We ran r²SCAN+rVV10 on a C atom (bonded to O and W; one of 3 alike) of intact adsorbed W(CO)6 on adsorbate-free Co (0001) facet (surface coverage 1.19 nm⁻²) (remark: at best metastable, as a reacted form is lower) and found that its bond length C-O is 1.14 Å, its bond length C-W is 2.01 Å and its height above the adsorbate-free surface's top heavy atom is 3.6 Å. We ran r²SCAN+rVV10 on a C atom (bonded to O and 3 C; one of 4 alike) of intact adsorbed Hf(OtBu)4 on amorphous Al2O3 with 7.2 OH per nm² (coverage 0.45 per nm²) (remark: one small patch, and a learned potential made the glass; the surface is metastable, as it has a lower form; partly dissociated, with a bond stretched by over 18%; a bond of the surface opens) and found that its bond length C-O is 1.41 Å, its bond length C-C is 1.53 Å and its height above the adsorbate-free surface's top heavy atom is 2.6 Å. When C on O's site next to Mg on Zr's site in monoclinic ZrO2 in P21/c (charge -2, at a 3-fold site of O, C1 symmetry) is calculated with HSE06 at r²SCAN's lattice, the bond length C-O (at the defect) is 1.514 Å. When a C atom (in CO; bonded to O, and to 3 Pt of the surface) of the adsorbed product of the step CCTBA → CO* + C11H10Co2O5* (CCTBA dissociates at its Co-C bond) on adsorbate-free Pt (111) facet (surface coverage 0.94 nm⁻²) is calculated with r²SCAN+rVV10 (remark: the program warned about the relaxation's electronic state; the product may have lower forms), the bond length C-O is 1.18 Å, the shortest bond length C-Pt (to the surface) is 2.08 Å, the longest bond length C-Pt (to the surface) is 2.12 Å and the height above the adsorbate-free surface's top heavy atom is 1.4 Å.